When Ga4N2PAs (Pm, monoclinic) is calculated with PBEsol, the average DOS within approximately ±0.4 eV of the Fermi level is 0.101 states/eV per atom.

We ran PBEsol on Mn_Ti in D022 TiAl3 (I4/mmm, tetragonal) (1 in 9) and found that its a-axis lattice constant is 3.809 Å, its unit-cell parameter c is 8.480 Å, its ⟨d⟩ from the doped site to its 12 NNs is 2.774 Å and its relative change in mean atomic volume is -1.213 %.

When neutral Ag_Zn in Ag2ZnCl4 (I-4, tetragonal) (35-atom cell) is calculated with RS-DDH, the calculated largest spacing between adjacent energy levels near the Fermi level is 3.201 eV, the calculated E_LUMO − E_HOMO is 1.444 eV, the total magnetization of the cell is 1 μ_B and the highest spin magnetic moment among all atomic sites is 0.288 μ_B.

When Cd_In in InGaAl2O6 (R-3, rhombohedral) (1 in 4) is calculated with r²SCAN, the calculated largest spacing between adjacent energy levels near the Fermi level is 3.514 eV and the calculated E_LUMO − E_HOMO is 0.000 eV.

When a (11-20)-oriented surface of SrLaPt2P2 (P-3m1, trigonal) (6.2 Å film) is calculated with HISS, the calculated energy band gap is 0.00 eV.

We ran LDA on Ga_Zn in YSc2Zn (P4/mmm, tetragonal) (1 in 8) and found that its average DOS within approximately ±0.4 eV of the Fermi level is 1.310 states/eV per atom.

We ran HSE06 on a (100)-oriented surface of BaSr2Zn4 (Immm, orthorhombic) (4.4 Å film) (remark: doubtful: it includes the strain energy of another functional's geometry) and found that its surface energy γ is 0.51 J/m².

When a (001)-oriented film of Pd6NiAl2 (about 12 Å thick ({110} on the underlying tetragonal axes)) is calculated with HSE06, the calculated energy band gap is 0.00 eV.

When the (100) surface of TiCu4 (Pnma) (4.5 Å film) is calculated with HISS, the work function Φ is 4.45 eV.

We ran HSE03 on ZrCu7Al5 (Cm, monoclinic) and found that its average DOS within approximately ±0.4 eV of the Fermi level is 0.239 states/eV per atom.

We ran r²SCAN-L on Ti5W (Cmmm) and found that its E_f is 0.05 eV atom⁻¹.

When Mo_V in MgVO2 (I4_1/amd, tetragonal) (1 in 8) is calculated with PBEsol, the total magnetization of the cell is 1.069 μ_B and the highest spin magnetic moment among all atomic sites is 2.093 μ_B.

We ran HSEsol on a (10-10)-oriented surface of Pd2Bi (P-62m, hexagonal) (20.0 Å film) and found that its average DOS within approximately ±0.2 eV of the Fermi level is 0.393 states/eV per atom.

When Fe4Pt3Pd2 (C2/m) is calculated with SevenNet-l3i5 (machine-learned potential) (remark: doubtful: it relaxed to a cell whose proportions differ from the given one's by over 8%), the mean atomic volume is 14.0 Å3/atom.

We ran PBEsol on a (010)-oriented film of LuYO4 (about 7 Å thick (on the ordered crystal's own axes), with Dy for the outermost Lu) and found that its ionisation energy is 3.29 eV.

We ran BEEF-vdW on the (010) surface of MnGa2O4 (C2/m) (7.5 Å film) (remark: not the ground state) and found that its highest spin magnetic moment among all atomic sites is 4.512 μ_B.